Within rev-vdW-DF2, an ordered monolayer of the carboxylic acid C9H18O2 (R-COOH → RCOO* + ½ H2, R = octyl) on bare tetragonal W₂N(001), of the β-Mo₂N type (remark: this kind of calculation missed its lab check) is found to have a surface coverage giving the lowest energy per molecule, out of 3.64 and 5.46 of 5.46 molecules/nm². A vacancy of O next to interstitial H in hexagonal La2O3 (space group P-3m1) (charge -3, spin 1, on the O site with 4 La at a mean 2.39 Å, about C3v symmetry, nucleus: La with 1 H at 2.29 Å and 6 O at 2.39 to 3.01 Å, with the most spin, mean of 3 alike) was studied in PBEsol on HSE06 geometries (remark: hardly checked against measurements for such a metal; not fully relaxed; the orbital term is left out, and may be large; the isotropic part lacks core polarization), where its isotropic HFCC for lanthanum-139 equals 44.2 MHz and its b(¹³⁹La) (A∥ = a_iso + 2b) equals -5.13 MHz. Within DD-PBE0 on HSE06 geometries, a defect pair of an oxygen-site vacancy and gallium on the zirconium site in monoclinic O₂Zr (space group #14) (charge 0, spin 1/2, on the O site with 3 Zr at a mean 2.09 Å, about C1 symmetry, nucleus: Zr with 6 O at 2.04 to 2.28 Å, 3.48 Å from the atom with the most spin) (remark: this charge is never the stable one) is found to have a N↑ − N↓ in the atom's Voronoi cell of 0.223 electrons. the bimolecular gas-phase exchange MoO₂I₂ + Al(C₂H₅)₃ → MoO₂(C₂H₅)I + Al(C₂H₅)₂I was studied in ωB97X-D3(BJ), where its r_Mo–C (new bond in product 1) equals 2.09 angstrom, its first-product Mayer bond order for the newly created Mo–C bond equals 1.03, its Hirshfeld atomic charge of molybdenum in product 1 equals 0.81 e, its length of the newly formed Al–I bond in the second product equals 2.47 angstrom, its Mayer bond order of the new Al-I bond in the second product equals 1.15 and its charge on the aluminum centre in the second product by Hirshfeld partitioning equals 0.51 e. Within ωB97M-V//ωB97X-D3(BJ), the gas-phase ion-pair formation e⁻ + WCl5(OSiMe3) → WCl4(OSiMe3)⁺ + Cl⁻ + e⁻ (remark: not checked against measurements) is found to have a thermochemical threshold Eth(0 K) of 6.40 eV. A C atom (in C4H8O; bonded to 2 H and 2 C; one of 2 alike) of reacted butanal (inserted into a surface Si-Si bond) on silicon (100) surface in the 2×1 reconstruction with one chlorine atom bonded to each dimer atom (coverage 0.85 per nm²) was studied in r2SCAN ΔSCF on r2SCAN+rVV10 geometries (remark: not checked against measurements; other products may be lower), where its core-level C 1s binding-energy shift (relative to C bonded to 2 H and 2 C in gaseous butanal, a mean over 2 such atoms) equals -1.27 eV, its initial-state part of the C 1s shift (relative to C bonded to 2 H and 2 C in gaseous butanal, a mean over 2 such atoms) equals 0.18 eV and its final-state (screening) part of the C 1s shift (relative to C bonded to 2 H and 2 C in gaseous butanal, a mean over 2 such atoms) equals -1.45 eV. The etch step COF2(g) → COF (on 1 Ge and 1 Si) + F (on 1 Si) (COF2 breaking its C-F bond) on bare Si0.5Ge0.5(100), with buckled dimers (p(2×2)) (1.22 nm² cell) was studied in r2SCAN+rVV10 (remark: its k-points omit Γ, so the gap may be too wide; one random arrangement of the alloy), where its computed electronic gap of the starting thin slab model, counting surface states equals 0.57 eV and its computed electronic band gap of the product-adsorbed thin slab, with surface states included equals 0.76 eV. Within r2SCAN+rVV10, the reaction Si2H6 → SiH3* + SiH3* (dissociative adsorption) on bare Ta(110) (1.23 nm² cell) (remark: other bonds change too) is found to have a zero-point vibrational contribution to the energy of reaction, with the separated reactants as the zero of energy and the product as the final state of -0.05 eV. Within r2SCAN+rVV10, the etch step *HfCl2 + *O + HF(g) + HF(g) → *HfCl2-F + *O-H + HF(g), where F is shared with Hf (HF splitting its H-F bond over HfCl2 and O, with a second HF as the proton's relay) on chlorinated monoclinic HfO₂(1̄11), with 2.3 terminal Cl and 6.9 bridging Cl per nm² (at a site where one Hf atom starts bonded to O at 1.98, O at 2.03, O at 2.06, O at 2.17, O at 2.31, Cl at 2.42, Cl at 2.73 Å, 1.31 nm² cell) (remark: includes the strain of a crowded layer) is found to have a new Hf–F bond length in the product of 2.24 angstrom and a new O–H bond length in the product of 0.98 angstrom. Within RPBE-D3//r2SCAN+rVV10, GaMe3 adsorbed on AlN(0001), with three F for every four top Al atoms (coverage 1.00 per nm², reacted: split into GaC2H6 (on Al and F) and CH3 (on Al), 1 Ga-C bond opened) (remark: not checked against measurements; the slab has an unscreened polarization field; other products may be lower) is found to have a reactive adsorption energy E_ads vs. gas-phase adsorbate (more negative = stronger binding) of -2.52 eV. An H atom (neighbours Ga at 1.52 Å (which has 3 O), In at 2.15 Å (5 O); nearest O at 2.23 and 2.49 Å) at an O vacancy with one H 3.5 Å away (charge -1; as H on metal; the missing O was bonded to 1 In, 1 Ga and 1 Zn; the metals nearest to the vacant site are Zn at 1.7 Å, In at 1.9 Å, In at 2.4 Å, Zn at 3.3 Å and In at 3.4 Å) in amorphous 2:1:2 indium-gallium-zinc oxide was studied in r2SCAN (remark: such values missed their lab check, which had only other elements; a learned potential made the glass; it may ionize in a larger cell; metals trap two of the electrons, and in HSE06 such forms are almost never as stable as charge +1), where its quadrupolar coupling C_Q(²H) equals 0.101 MHz and its quadrupolar asymmetry equals 0.13. Within r2SCAN-D4/SMD//B3LYP-D4, the aqueous cleavage of the Si-O bond of Si(OH)3-OAs(OH)2 (a cluster model of arsenic-doped oxide) by HO2⁻ (keeping its O-O bond) (3 further explicit waters, etchant at 1 mol/L, associative path) (remark: this method missed its lab check) is found to have a maximum Gibbs energy rise from the reactants or any minimum to a later transition state at 25 °C of 45.8 kJ/mol and a decadic logarithm of the Eyring–Polanyi rate per bond in s⁻¹ at 25 °C with etchant at 1 mol dm⁻³ of 4.8. Within HSE06, V_O + 2H near the SiO₂/4H-SiC(112̄0) interface (0.6 Å into the amorphous SiO2 from interface 1) (remark: one site in one model; the passivant doesn't stay bonded at the defect; the defect moves or rebonds away from this site; this method missed its lab check) is found to have an Et − Ev (+1/0), 4H-SiC of 1.20 eV. Within r2SCAN ΔSCF, a defect pair of magnesium on the silicon site and boron on the silicon site in α-quartz O₂Si (space group #154) (charge -1, atom: Mg with 4 O at 1.83 to 2.03 Å, part of the defect) (remark: such values missed their lab check, which had only other elements; the frozen core may make Mg's shifts 10 to 20% too large) is found to have a Mg 2p BE shift referenced to the magnesium-on-silicon defect with charge -2 of 2.73 eV, a Mg 2p initial-state CLS vs. Mg_Si (q = -2) of 2.61 eV and a core-hole screening contribution to the Mg 2p binding-energy shift with respect to substitutional Mg_Si with charge -2 of 0.12 eV. An In atom (bonded to 5 O; 2.63 Å from the defect) at interstitial H (charge +1; as a hydroxyl; nearest metals Ga at 2.4 Å, In at 2.6 Å, Ga at 2.9 Å, In at 2.9 Å and In at 3.1 Å) in amorphous indium-gallium oxide (2:1 In:Ga) was studied in HSE06 on r2SCAN geometries (remark: such values missed their lab check, which had only other elements; a learned potential made the glass), where its ¹¹⁵In C_Q equals -210 MHz. anatase TiO₂ (I41/amd) with Cl at 0.781% of the O positions and a dopant density of 4.6 × 10²⁰ /cm³ (periodic array of neutral dopants, at the undoped r2SCAN lattice, site symmetry m, no spin-orbit coupling) was studied in LAK on r2SCAN geometries (remark: not checked against measurements; another form is close in energy, and other methods may prefer it), where its host-core-aligned shift of the valence band maximum (VBM) with doping equals -0.026 eV, its retained spectral weight at the valence band maximum (VBM) equals 96 %, its Cl-projected weight of the valence-band edge equals 0.3 %, its ΔEC on doping (host-core aligned) equals 0.026 eV, its CBM spectral weight equals 97 % and its CBM weight on Cl equals 0.0 %. An In atom (bonded to 5 O; 3.96 Å from the defect) at an O vacancy (charge +2; the missing O was bonded to 2 In and 1 Zn; nearest metals Zn at 1.9 Å, In at 1.9 Å, In at 2.3 Å, In at 3.1 Å and In at 3.2 Å) in amorphous 4:1:1 indium-gallium-zinc oxide was studied in r2SCAN (remark: such values missed their lab check, which had only other elements; a learned potential made the glass; the sign means little, as η is near 1), where its ¹¹⁵In C_Q equals -210 MHz and its quadrupolar asymmetry equals 0.96. interstitial O near the interface of monoclinic HfO2(001) on amorphous SiO2 (5.5 Å into the amorphous SiO2 from interface 1, bonded to 1 O at charge +2, bonded to 2 Si at charge -2) was studied in TASK (remark: one site in one model; includes a wider rearrangement of the stack; the defect moves or rebonds away from this site; not converged with the cell's size; its depth differs with its charge; the same calculation in HSE06 missed its lab check), where its effective electron correlation energy, U_eff, of the defect in charge state -1 equals -3.37 eV. Within harmonic transition-state theory on rev-vdW-DF2, N₂H₄* dissociation to NH₂NH* + H* on CH₂CHCHCH₂/Mo(110) with 1.8 CH₂CHCHCH₂ species/nm² (1.12 nm² cell) (remark: this method missed its lab check on clean surfaces' barriers; the layer has a lower arrangement that the search missed) is found to have a decadic logarithm of the forward rate coefficient in s⁻¹ at 200 °C of 9.9, a decadic logarithm of the forward rate coefficient in s⁻¹ at 300 °C of 10.5, a decadic logarithm of the forward rate coefficient in s⁻¹ at 400 °C of 10.9 and a log10(k_rev/s⁻¹) at 300 °C, per site at unit coverages of -2.1. The reaction Si-CH3 + H2S → Si-SH + CH4 of one molecule with one Si-CH3 bond in amorphous Si₄₀C₄₄H₆₀ (SiC:H, [H] = 42 at.%) (at one 1.89 Å bond picked for a low product, with the attacked Si bonded to 4 C, and the leaving C to 3 H and 1 Si at angles of 104°, 109° and 122° to the bond, in the product) was studied in r2SCAN+rVV10 (remark: the glass is a bond-switching model), where its Bader atomic charge Q of the attacked silicon centre equals 2.74 e and its q_Bader(S of the molecule) equals -0.64 e. Within r2SCAN with half a core hole, an O atom (neighbours Zn at 2.01 Å (which has 4 O), Zn at 2.02 Å (4 O), In at 2.07 Å (4 O), Zn at 2.13 Å (5 O); 2.55 Å from the defect) at an O vacancy (charge 0; the missing O was bonded to 3 In and 2 Zn; nearest metals In at 1.5 Å, Zn at 2.2 Å, Zn at 2.3 Å, In at 2.6 Å and In at 2.6 Å) in amorphous In-Zn oxide (In:Zn = 1:5) (1 eV broadening, energy scale calibrated to ZnO's measured peak) (remark: not checked against measurements; a learned potential made the glass) is found to have a maximum cross section σ_max of the sole O K-edge absorption peak of 1.20 Mb. Within r2SCAN, Mg on Ca's site next to a vacancy of Ca in CaF2 (space group Fm-3m) (in the lowest form on its migration path) (remark: an unsure charge correction; not checked against measurements) is found to have a charge-state -2 relaxation volume, Fermi level pinned to the valence band edge of 8.8 Å3 and a relaxation volume for q = -2, EF at the CBM of -12.8 Å3. the non-polar Pbcn phase of Hf₀.₇₅Zr₀.₂₅O₂ with 6.25% of the cations replaced by Ge (stress-free, one quasi-random Hf23Zr7Ge2O64 cell) was studied in r2SCAN+rVV10 (remark: not checked against measurements), where its ΔE relative to the polar Pca2_1 phase equals 34.7 meV per formula unit. An O atom (bonded to 3 In and 1 Zn; to 3 In without the defect; 2.74 Å from the defect) at interstitial H (charge -1; as H on metal; nearest metals In at 1.8 Å, In at 2.7 Å, Zn at 2.9 Å, In at 2.9 Å and Zn at 3.5 Å) in amorphous indium-zinc oxide (1:1 In:Zn) was studied in HSE06 on r2SCAN geometries (remark: such values missed their lab check; a learned potential made the glass; the structure isn't a minimum in HSE06; usually not the lowest form at this charge), where its electric quadrupole coupling constant C_Q of the O-17 nucleus equals 4.77 MHz.